DFT results

Task: estimate the HSE result for As substituting for Ti (As(Ti)) in tetragonal O₃SrTi (1 out of 8) (remark: doubtful).
Answer: total magnetic moment per cell 0.000 μB and max. atomic spin moment ms 0.004 μB

Task: estimate the r²SCAN result for a (112̄0)-oriented surface of CN₃Nb₃Zr (P3m1, #156) (7.6-Å-thick slab).
Answer: average nearest-neighbor distance 2.109 Å, geometric slab thickness excluding atomic radii 6.158 Å and smallest interatomic separation 1.964 Å

Q: What does HSE12s give for a (1 1 0)-oriented surface of InNiRuZr (F4̄3m, #216) (9.0-Å-thick slab)?
A: The D(E) averaged from about 0.2 eV below to about 0.2 eV above EF is 0.428 states/eV per atom.

Task: estimate the r²SCAN-L result for Fe substituting for Ir (Fe(Ir)) in Ir₃Ti₂Zr₃ (P6₃/mcm, #193) (16.7% Fe substitution).
Answer: D(E) averaged from about 0.4 eV below to about 0.4 eV above EF 1.007 states/eV per atom

Q: What does mBEEF give for Ir substituting for Al (Ir(Al)) (11-fold site) in Al₃Pt₂ (P3̄m1, #164) (1 out of 27)?
A: The D(E) averaged from about 0.4 eV below to about 0.4 eV above EF is 0.248 states/eV per atom.

Task: estimate the HSE result for O₃TiZn (Cmc2₁, #36).
Answer: mean atomic volume 10.5 Å³/atom

Task: estimate the PET-OMAD-S (machine-learned potential) result for Cd₃S₂Se₃TeZn₃ (Pm, #6).
Answer: polycrystalline transverse sound velocity 1.962 km s⁻¹ and Debye temperature from elastic constants 224.6 K

Task: estimate the HISS result for S substituting for Se (next to 4 Ca and 2 Y) in CaYSe2 (P4/mmm) (5% S).
Answer: D(E) averaged from about 0.4 eV below to about 0.4 eV above EF 0.252 states/eV per atom